Relaxed structures from a DFT study of interstitial H near the interface of pseudomorphic Si on Si0.75Ge0.25(001)

They can include metastable forms and reference structures, such as a clean host or a free molecule. Learned potentials proposed many of the starting structures, and made any amorphous part.

A periodic cell (Ge30HSi210, net moment 1 μB), relaxed in HSE06:
241
Lattice="12.287 0 0 0 12.287 0 0 0 32.6992" pbc="T T T"
Si 7.989 0.602 0.683
Si 11.672 1.869 0.687
Si 3.067 3.057 0.707
Si 6.742 4.325 0.685
Ge 10.441 5.523 0.71
Si 1.849 6.744 0.705
Si 5.522 7.997 0.702
Ge 9.206 9.217 0.71
Ge 0.637 10.401 0.687
Si 4.311 11.67 0.712
Si 2.43 4.891 2.046
Si 6.165 6.163 2.04
Ge 0.015 0.023 2.075
Si 3.695 1.223 2.067
Ge 7.379 2.463 2.069
Si 11.072 3.661 2.091
Si 9.844 7.374 2.107
Si 1.246 8.553 2.095
Si 4.906 9.825 2.073
Si 8.551 11.078 2.075
Si 1.886 0.61 3.444
Si 5.522 1.806 3.439
Si 0.609 4.307 3.433
Ge 4.291 5.54 3.413
Si 7.988 6.767 3.413
Si 3.074 9.213 3.441
Si 6.734 10.443 3.439
Si 9.251 3.052 3.454
Si 11.693 7.96 3.452
Ge 10.404 11.67 3.475
Ge 1.224 2.451 4.837
Ge 4.918 3.652 4.846
Ge 8.616 4.917 4.822
Si 0.006 6.123 4.819
Si 3.647 7.378 4.807
Si 7.367 8.587 4.755
Si 11.08 9.79 4.793
Si 2.499 11.067 4.786
Si 6.148 12.284 4.808
Si 9.812 1.251 4.863
Si 7.964 0.64 6.182
Si 11.644 1.835 6.23
Si 3.062 3.067 6.245
Si 6.774 4.282 6.224
Si 10.485 5.506 6.212
Si 1.841 6.726 6.175
Ge 5.535 7.944 6.161
Ge 9.226 9.151 6.159
Ge 0.637 10.451 6.173
Si 4.305 11.715 6.159
Si 1.219 8.554 7.519
Ge 4.931 9.864 7.545
Si 0.014 0.017 7.581
Si 3.694 1.226 7.569
Si 7.377 2.454 7.571
Si 11.065 3.676 7.591
Si 2.455 4.911 7.574
Si 6.141 6.096 7.577
Si 9.816 7.302 7.571
Ge 8.626 11.067 7.559
Si 1.855 0.625 8.928
Si 5.533 1.859 8.917
Si 9.217 3.048 8.938
Si 0.625 4.295 8.945
Si 4.305 5.481 8.93
Si 7.98 6.697 8.917
Ge 11.668 7.975 8.944
Ge 3.032 9.198 8.922
Si 6.78 10.437 8.937
Si 10.495 11.663 8.947
Ge 6.182 0.014 10.301
Si 9.854 1.201 10.27
Si 1.274 2.466 10.294
Si 4.917 3.665 10.311
Si 8.567 4.877 10.29
Si 0.031 6.12 10.321
Ge 3.695 7.319 10.342
Ge 7.386 8.571 10.313
Si 11.061 9.841 10.342
Si 2.385 11.053 10.274
Ge 4.251 11.634 11.642
Si 8.066 0.601 11.672
Ge 11.705 1.805 11.67
Si 3.082 3.083 11.685
Si 6.747 4.286 11.678
Ge 10.418 5.551 11.662
Si 1.828 6.727 11.723
Si 5.551 7.928 11.723
Si 9.229 9.234 11.703
Si 0.615 10.43 11.692
Si 3.608 1.192 12.998
Si 7.464 2.449 12.976
Si 1.251 8.601 13.044
Ge 11.057 3.685 13.097
Si 2.469 4.904 13.076
Si 6.157 6.105 13.083
Si 9.791 7.397 13.06
Ge 4.926 9.787 13.101
Si 8.619 11.059 13.068
Si 0.018 12.24 13.081
Ge 5.659 1.458 14.146
Si 1.844 0.588 14.436
Si 0.648 4.306 14.437
Si 4.275 5.613 14.436
Si 7.988 6.742 14.438
Ge 11.661 8.021 14.423
Si 10.457 11.654 14.425
Si 9.179 3.089 14.459
Si 3.035 9.22 14.465
Si 6.815 10.4 14.455
H 5.234 2.797 15.157
Ge 9.815 1.222 15.813
Ge 1.241 2.455 15.821
Si 8.59 4.925 15.812
Ge 0.014 6.137 15.839
Si 3.675 7.413 15.822
Si 7.393 8.568 15.81
Si 11.047 9.863 15.83
Si 2.446 11.062 15.809
Si 6.173 12.172 15.841
Si 4.813 4.029 16.059
Si 7.955 0.611 17.199
Si 11.664 1.855 17.213
Si 6.787 4.378 17.241
Si 10.414 5.524 17.194
Si 1.873 6.78 17.212
Si 5.534 8.007 17.166
Si 9.213 9.219 17.175
Si 0.607 10.466 17.175
Si 4.284 11.676 17.167
Si 3.044 3.119 17.265
Si 12.284 0.009 18.542
Si 3.698 1.238 18.534
Si 7.355 2.473 18.533
Si 9.826 7.384 18.537
Si 1.227 8.626 18.536
Si 4.912 9.843 18.528
Si 8.59 11.058 18.538
Si 11.042 3.698 18.552
Si 2.433 4.95 18.592
Si 6.149 6.202 18.571
Si 1.844 0.63 19.884
Si 5.526 1.858 19.896
Si 9.199 3.081 19.892
Si 0.584 4.328 19.917
Si 4.303 5.552 19.905
Si 7.992 6.799 19.913
Si 11.67 8.001 19.885
Si 3.071 9.233 19.886
Si 6.75 10.456 19.89
Si 10.436 11.681 19.886
Si 6.143 0.013 21.241
Si 9.821 1.237 21.239
Si 1.223 2.472 21.238
Si 4.911 3.702 21.246
Si 8.592 4.932 21.24
Si 3.681 7.394 21.248
Si 11.052 9.842 21.239
Si 2.458 11.076 21.238
Si 12.269 6.169 21.257
Si 7.371 8.63 21.26
Si 7.984 0.624 22.593
Si 11.667 1.853 22.586
Si 3.065 3.086 22.589
Si 6.755 4.313 22.594
Si 10.429 5.545 22.599
Si 1.836 6.775 22.594
Si 5.525 8.003 22.598
Si 9.215 9.236 22.602
Si 0.611 10.458 22.585
Si 4.298 11.688 22.59
Si 12.282 0.012 23.939
Si 3.682 1.243 23.938
Si 7.37 2.468 23.941
Si 11.054 3.697 23.939
Si 2.451 4.928 23.939
Si 6.138 6.156 23.942
Si 9.82 7.386 23.948
Si 1.222 8.617 23.942
Si 4.911 9.846 23.943
Si 8.601 11.075 23.951
Si 1.839 0.626 25.288
Si 5.526 1.852 25.288
Si 9.213 3.079 25.291
Si 0.61 4.311 25.289
Si 4.296 5.538 25.288
Si 7.98 6.767 25.295
Si 11.668 7.997 25.292
Si 3.067 9.229 25.289
Si 6.755 10.454 25.293
Si 10.444 11.686 25.297
Si 6.138 0.009 26.64
Si 9.829 1.24 26.646
Si 1.226 2.469 26.64
Si 4.912 3.694 26.636
Si 8.596 4.92 26.64
Si 12.283 6.152 26.641
Si 3.682 7.382 26.635
Si 7.369 8.609 26.642
Si 11.056 9.839 26.643
Si 2.454 11.071 26.638
Si 7.981 0.62 27.989
Si 11.674 1.854 27.994
Si 3.072 3.079 27.988
Si 6.752 4.302 27.989
Si 10.439 5.531 27.988
Si 1.842 6.766 27.986
Si 5.525 7.99 27.984
Si 9.213 9.223 27.991
Si 0.615 10.452 27.988
Si 4.296 11.681 27.991
Si 0.004 0.007 29.337
Si 3.685 1.238 29.342
Si 7.365 2.459 29.342
Si 11.057 3.693 29.348
Si 2.458 4.923 29.335
Si 6.133 6.145 29.335
Si 9.823 7.373 29.334
Si 1.232 8.609 29.337
Si 4.915 9.831 29.331
Si 8.598 11.066 29.34
Si 1.845 0.617 30.692
Si 5.525 1.846 30.7
Si 9.209 3.069 30.689
Si 0.622 4.307 30.688
Si 4.295 5.533 30.695
Si 7.975 6.76 30.679
Si 11.671 7.983 30.674
Si 3.082 9.212 30.686
Si 6.752 10.447 30.685
Si 10.447 11.682 30.682
Si 9.833 1.229 32.045
Si 1.232 2.461 32.041
Si 4.901 3.689 32.05
Si 8.573 4.912 32.023
Si 0.021 6.155 32.031
Si 7.342 8.594 32.027
Si 11.056 9.826 32.005
Si 2.498 11.063 32.027
Si 6.143 12.284 32.045
Si 3.684 7.373 32.053

A periodic cell (Ge30HSi210, charge -1), relaxed in HSE06:
241
Lattice="12.287 0 0 0 12.287 0 0 0 32.6992" pbc="T T T"
Si 7.988 0.604 0.685
Si 11.671 1.873 0.689
Si 3.065 3.06 0.709
Si 6.741 4.328 0.688
Ge 10.439 5.526 0.713
Si 1.846 6.746 0.705
Si 5.519 8 0.704
Ge 9.204 9.22 0.712
Ge 0.635 10.404 0.688
Si 4.31 11.672 0.712
Si 2.428 4.895 2.049
Si 6.162 6.167 2.044
Ge 0.014 0.027 2.077
Si 3.695 1.226 2.068
Ge 7.378 2.466 2.073
Si 11.071 3.666 2.096
Si 9.841 7.378 2.111
Si 1.242 8.556 2.098
Si 4.901 9.829 2.076
Si 8.549 11.081 2.078
Si 1.886 0.614 3.447
Si 5.519 1.81 3.444
Si 0.609 4.315 3.44
Ge 4.288 5.547 3.42
Si 7.984 6.773 3.419
Si 3.068 9.218 3.446
Si 6.731 10.448 3.442
Si 9.25 3.057 3.46
Si 11.688 7.967 3.458
Ge 10.402 11.676 3.48
Si 6.144 0 4.814
Ge 1.225 2.456 4.84
Ge 8.612 4.923 4.829
Si 0.004 6.134 4.829
Si 3.644 7.387 4.815
Si 7.361 8.595 4.763
Si 11.077 9.799 4.802
Si 2.491 11.072 4.795
Si 9.809 1.255 4.87
Ge 4.915 3.657 4.853
Si 7.959 0.644 6.19
Si 11.646 1.841 6.232
Si 6.77 4.29 6.233
Si 10.482 5.515 6.219
Si 1.837 6.744 6.189
Ge 5.53 7.955 6.173
Ge 9.22 9.166 6.166
Ge 0.63 10.46 6.191
Si 4.301 11.715 6.164
Si 3.058 3.076 6.254
Si 1.226 8.573 7.545
Si 0.002 0.029 7.599
Si 3.689 1.227 7.571
Si 7.37 2.459 7.579
Si 11.067 3.68 7.591
Si 2.451 4.925 7.58
Si 6.137 6.105 7.586
Si 9.81 7.317 7.573
Ge 4.926 9.873 7.564
Ge 8.613 11.074 7.578
Si 1.853 0.633 8.939
Si 5.523 1.858 8.922
Si 9.219 3.054 8.936
Si 0.62 4.306 8.95
Si 4.295 5.501 8.937
Si 7.977 6.72 8.921
Ge 11.66 7.989 8.948
Ge 3.041 9.21 8.965
Si 6.774 10.433 8.965
Si 10.475 11.686 8.969
Ge 6.176 0.02 10.319
Si 9.818 1.22 10.306
Si 1.269 2.476 10.298
Si 4.905 3.671 10.295
Si 8.569 4.887 10.266
Si 0.022 6.133 10.325
Ge 7.349 8.559 10.348
Si 11.054 9.856 10.348
Si 2.403 11.084 10.313
Ge 3.736 7.336 10.383
Si 6.757 4.262 11.62
Si 8.025 0.633 11.727
Ge 11.696 1.815 11.671
Si 3.076 3.088 11.69
Ge 10.407 5.561 11.666
Si 1.828 6.74 11.711
Si 9.219 9.246 11.697
Si 0.614 10.439 11.697
Ge 4.265 11.67 11.701
Si 5.602 7.801 11.832
Si 7.379 2.489 13.038
Si 1.264 8.608 13.043
Si 3.642 1.248 13.065
Ge 11.045 3.688 13.1
Si 2.443 4.917 13.067
Si 9.803 7.428 13.059
Ge 4.946 9.758 13.081
Si 8.61 11.067 13.069
Si 0.008 12.247 13.082
Si 6.244 5.843 13.287
H 6.685 4.542 14.26
Si 1.839 0.587 14.427
Ge 5.518 1.862 14.43
Si 9.156 3.114 14.443
Si 0.639 4.298 14.432
Ge 11.677 8.027 14.419
Si 10.445 11.665 14.426
Si 4.234 5.541 14.464
Si 8.027 6.817 14.465
Si 3.058 9.207 14.457
Si 6.787 10.466 14.456
Ge 9.803 1.244 15.802
Ge 1.24 2.447 15.824
Si 4.912 3.734 15.811
Si 8.581 4.95 15.798
Ge 0.015 6.132 15.836
Si 3.669 7.383 15.814
Si 7.389 8.635 15.811
Si 11.047 9.868 15.825
Si 2.453 11.053 15.798
Si 6.133 12.277 15.814
Si 5.534 7.997 17.148
Si 7.945 0.611 17.19
Si 11.658 1.852 17.205
Si 3.112 3.082 17.192
Si 6.753 4.328 17.157
Si 10.412 5.514 17.186
Si 1.873 6.773 17.209
Si 9.217 9.231 17.18
Si 0.612 10.461 17.167
Si 4.29 11.669 17.161
Si 12.283 0.005 18.535
Si 3.688 1.226 18.527
Si 7.359 2.479 18.518
Si 11.052 3.695 18.546
Si 2.465 4.915 18.541
Si 6.142 6.159 18.52
Si 9.83 7.378 18.523
Si 1.225 8.618 18.531
Si 4.91 9.829 18.514
Si 8.593 11.066 18.536
Si 1.843 0.62 19.88
Si 5.528 1.848 19.878
Si 9.204 3.075 19.88
Si 0.615 4.309 19.885
Si 4.306 5.54 19.882
Si 7.983 6.771 19.874
Si 11.668 7.996 19.878
Si 3.071 9.226 19.878
Si 6.748 10.446 19.877
Si 10.438 11.679 19.884
Si 6.142 0.005 21.228
Si 9.825 1.235 21.233
Si 1.228 2.464 21.231
Si 4.915 3.692 21.23
Si 8.595 4.924 21.225
Si 12.285 6.153 21.231
Si 3.683 7.381 21.23
Si 7.367 8.607 21.231
Si 11.053 9.835 21.232
Si 2.457 11.066 21.232
Si 7.984 0.616 22.582
Si 11.67 1.85 22.58
Si 3.071 3.079 22.581
Si 6.757 4.305 22.581
Si 10.44 5.536 22.577
Si 1.84 6.767 22.581
Si 5.525 7.992 22.582
Si 9.21 9.221 22.583
Si 0.611 10.45 22.581
Si 4.3 11.681 22.581
Si 12.284 0.007 23.932
Si 3.684 1.236 23.932
Si 7.371 2.461 23.931
Si 11.056 3.693 23.93
Si 2.454 4.922 23.931
Si 6.14 6.148 23.931
Si 9.826 7.376 23.931
Si 1.225 8.608 23.933
Si 4.913 9.836 23.931
Si 8.599 11.063 23.936
Si 1.84 0.622 25.282
Si 5.528 1.847 25.281
Si 9.213 3.074 25.282
Si 0.612 4.308 25.282
Si 4.298 5.533 25.281
Si 7.985 6.76 25.282
Si 11.669 7.991 25.283
Si 3.069 9.223 25.281
Si 6.755 10.447 25.284
Si 10.443 11.678 25.285
Si 6.139 0.004 26.633
Si 9.828 1.234 26.637
Si 1.227 2.465 26.634
Si 4.912 3.689 26.631
Si 8.596 4.915 26.633
Si 12.283 6.148 26.635
Si 3.683 7.378 26.628
Si 7.372 8.603 26.632
Si 11.057 9.834 26.635
Si 2.456 11.066 26.631
Si 7.981 0.617 27.984
Si 11.673 1.85 27.987
Si 3.072 3.077 27.983
Si 6.753 4.3 27.985
Si 10.439 5.528 27.984
Si 1.843 6.764 27.982
Si 5.527 7.986 27.978
Si 9.213 9.22 27.985
Si 0.615 10.449 27.982
Si 4.297 11.678 27.985
Si 0.004 0.005 29.333
Si 3.685 1.236 29.338
Si 7.365 2.457 29.338
Si 11.056 3.69 29.343
Si 2.458 4.922 29.332
Si 6.133 6.143 29.332
Si 9.822 7.371 29.331
Si 1.231 8.607 29.334
Si 4.916 9.828 29.326
Si 8.598 11.064 29.337
Si 1.844 0.617 30.689
Si 5.524 1.846 30.698
Si 9.207 3.069 30.688
Si 0.621 4.307 30.686
Si 4.294 5.533 30.694
Si 7.974 6.76 30.678
Si 11.67 7.983 30.672
Si 3.082 9.212 30.684
Si 6.752 10.447 30.683
Si 10.447 11.682 30.68
Si 9.832 1.231 32.045
Si 1.231 2.462 32.04
Si 8.571 4.913 32.024
Si 0.019 6.156 32.031
Si 7.34 8.595 32.027
Si 11.054 9.827 32.005
Si 2.497 11.064 32.025
Si 6.143 12.285 32.044
Si 4.901 3.689 32.05
Si 3.683 7.374 32.053

A periodic cell (Ge30HSi210, net moment 1 μB), relaxed in HSE06:
241
Lattice="12.287 0 0 0 12.287 0 0 0 32.6992" pbc="T T T"
Si 7.989 0.601 0.684
Si 11.672 1.87 0.689
Si 3.067 3.057 0.708
Si 6.742 4.325 0.686
Ge 10.44 5.522 0.713
Si 1.848 6.743 0.705
Si 5.52 7.997 0.703
Ge 9.205 9.217 0.71
Ge 0.637 10.401 0.687
Si 4.311 11.67 0.711
Si 2.429 4.892 2.047
Si 6.164 6.164 2.042
Ge 0.016 0.024 2.075
Si 3.696 1.223 2.067
Ge 7.379 2.462 2.071
Si 11.072 3.662 2.095
Si 9.842 7.375 2.109
Si 1.243 8.553 2.096
Si 4.903 9.826 2.075
Si 8.551 11.078 2.077
Si 1.886 0.61 3.446
Si 5.521 1.807 3.441
Si 0.61 4.312 3.438
Ge 4.289 5.543 3.416
Si 7.986 6.769 3.416
Si 3.069 9.215 3.443
Si 6.732 10.445 3.44
Si 9.25 3.051 3.459
Si 11.69 7.963 3.455
Ge 10.405 11.672 3.478
Ge 1.225 2.453 4.838
Ge 4.915 3.654 4.848
Ge 8.614 4.919 4.825
Si 0.006 6.13 4.825
Si 3.645 7.383 4.81
Si 7.364 8.592 4.758
Si 11.081 9.795 4.8
Si 2.493 11.069 4.793
Si 6.146 12.284 4.811
Si 9.811 1.249 4.869
Si 7.96 0.639 6.189
Si 11.646 1.837 6.231
Si 3.06 3.071 6.249
Si 6.771 4.285 6.226
Si 10.483 5.51 6.214
Si 1.84 6.739 6.184
Ge 5.532 7.95 6.165
Ge 9.222 9.161 6.161
Ge 0.633 10.457 6.189
Si 4.302 11.714 6.162
Si 1.227 8.567 7.542
Si 0.004 0.025 7.597
Si 3.689 1.225 7.57
Si 7.372 2.455 7.574
Si 11.066 3.677 7.588
Si 2.449 4.918 7.574
Si 6.138 6.1 7.577
Si 9.816 7.313 7.566
Ge 4.93 9.867 7.556
Ge 8.619 11.068 7.575
Si 1.853 0.63 8.937
Si 5.527 1.855 8.918
Si 9.219 3.048 8.933
Si 0.621 4.301 8.946
Si 4.298 5.487 8.925
Si 7.983 6.707 8.909
Ge 11.662 7.986 8.946
Ge 3.044 9.218 8.958
Si 6.771 10.437 8.958
Si 10.477 11.682 8.967
Ge 6.178 0.018 10.318
Si 9.823 1.218 10.304
Si 1.266 2.472 10.295
Si 4.898 3.664 10.295
Si 8.578 4.886 10.265
Si 0.022 6.129 10.318
Ge 7.387 8.559 10.329
Si 11.06 9.855 10.344
Si 2.401 11.082 10.315
Ge 3.705 7.313 10.363
Si 6.758 4.263 11.614
Si 8.032 0.625 11.719
Ge 11.698 1.812 11.673
Si 3.072 3.077 11.688
Ge 10.413 5.557 11.664
Si 1.816 6.733 11.72
Si 9.232 9.249 11.704
Si 0.613 10.438 11.7
Ge 4.265 11.674 11.694
Si 5.564 7.906 11.755
Si 7.387 2.478 13.024
Si 1.256 8.606 13.045
Si 3.643 1.246 13.07
Ge 11.05 3.689 13.098
Si 2.443 4.906 13.064
Si 9.808 7.421 13.055
Ge 4.935 9.783 13.116
Si 8.614 11.069 13.074
Si 0.01 12.246 13.084
Si 6.202 5.957 13.199
H 6.63 4.702 14.136
Si 1.839 0.584 14.432
Ge 5.521 1.872 14.43
Si 9.159 3.122 14.442
Si 0.639 4.298 14.44
Ge 11.671 8.029 14.429
Si 10.447 11.671 14.431
Si 4.229 5.54 14.466
Si 8.027 6.82 14.465
Si 3.043 9.202 14.47
Si 6.796 10.473 14.467
Si 6.135 0 15.822
Ge 9.797 1.248 15.807
Ge 1.237 2.444 15.827
Si 4.892 3.732 15.829
Si 8.597 4.961 15.813
Ge 0.017 6.133 15.839
Si 3.673 7.385 15.824
Si 7.383 8.636 15.821
Si 11.046 9.873 15.83
Si 2.45 11.054 15.807
Si 7.946 0.612 17.197
Si 11.655 1.852 17.208
Si 3.098 3.079 17.206
Si 6.751 4.334 17.158
Si 10.423 5.518 17.2
Si 1.872 6.77 17.215
Si 5.532 7.999 17.16
Si 9.219 9.23 17.184
Si 0.611 10.461 17.174
Si 4.289 11.672 17.164
Si 12.281 0.005 18.539
Si 3.689 1.224 18.535
Si 7.359 2.48 18.519
Si 6.141 6.161 18.527
Si 9.829 7.38 18.532
Si 1.227 8.618 18.536
Si 4.91 9.835 18.521
Si 8.591 11.064 18.541
Si 11.051 3.692 18.553
Si 2.464 4.917 18.551
Si 1.841 0.621 19.884
Si 5.529 1.852 19.883
Si 9.201 3.076 19.886
Si 0.613 4.309 19.892
Si 4.306 5.54 19.89
Si 7.983 6.771 19.881
Si 11.671 7.995 19.883
Si 3.071 9.228 19.883
Si 6.748 10.446 19.884
Si 10.437 11.678 19.888
Si 6.143 0.007 21.232
Si 9.822 1.234 21.236
Si 1.228 2.463 21.237
Si 4.915 3.693 21.236
Si 8.594 4.924 21.232
Si 12.285 6.153 21.237
Si 3.684 7.383 21.235
Si 7.366 8.607 21.237
Si 11.053 9.835 21.237
Si 2.456 11.067 21.236
Si 7.984 0.615 22.587
Si 11.668 1.849 22.583
Si 3.07 3.079 22.585
Si 6.757 4.305 22.587
Si 10.44 5.535 22.583
Si 1.841 6.766 22.585
Si 5.525 7.992 22.587
Si 9.211 9.22 22.587
Si 0.611 10.45 22.584
Si 4.3 11.682 22.584
Si 12.283 0.006 23.935
Si 3.684 1.236 23.935
Si 7.371 2.46 23.935
Si 11.055 3.692 23.934
Si 2.454 4.922 23.935
Si 6.14 6.148 23.936
Si 9.826 7.375 23.935
Si 1.225 8.608 23.936
Si 4.913 9.837 23.934
Si 8.599 11.062 23.939
Si 1.84 0.621 25.284
Si 5.528 1.846 25.285
Si 9.214 3.073 25.285
Si 0.612 4.306 25.285
Si 4.298 5.532 25.284
Si 7.985 6.759 25.286
Si 11.669 7.99 25.286
Si 3.07 9.222 25.283
Si 6.755 10.446 25.287
Si 10.443 11.677 25.288
Si 6.14 0.002 26.636
Si 9.829 1.232 26.64
Si 1.227 2.464 26.636
Si 4.913 3.688 26.634
Si 8.597 4.913 26.636
Si 12.284 6.147 26.637
Si 3.684 7.377 26.631
Si 7.372 8.602 26.635
Si 11.057 9.833 26.637
Si 2.456 11.065 26.634
Si 7.982 0.615 27.986
Si 11.674 1.848 27.989
Si 3.073 3.075 27.985
Si 6.753 4.298 27.987
Si 10.44 5.526 27.986
Si 1.843 6.763 27.983
Si 5.528 7.985 27.98
Si 9.214 9.218 27.987
Si 0.616 10.447 27.984
Si 4.297 11.676 27.987
Si 0.005 0.003 29.334
Si 3.686 1.234 29.339
Si 7.365 2.455 29.34
Si 11.057 3.688 29.345
Si 2.459 4.92 29.333
Si 6.134 6.141 29.333
Si 9.823 7.369 29.332
Si 1.232 8.605 29.335
Si 4.917 9.827 29.327
Si 8.599 11.062 29.338
Si 1.845 0.615 30.689
Si 5.525 1.843 30.698
Si 9.209 3.067 30.689
Si 0.622 4.304 30.687
Si 4.295 5.53 30.694
Si 7.975 6.757 30.679
Si 11.671 7.981 30.672
Si 3.083 9.21 30.684
Si 6.753 10.445 30.683
Si 10.448 11.68 30.681
Si 9.833 1.228 32.045
Si 1.232 2.46 32.04
Si 8.572 4.91 32.024
Si 0.02 6.153 32.031
Si 7.341 8.593 32.027
Si 11.055 9.824 32.005
Si 2.498 11.061 32.025
Si 6.144 12.282 32.044
Si 4.901 3.687 32.05
Si 3.684 7.371 32.052
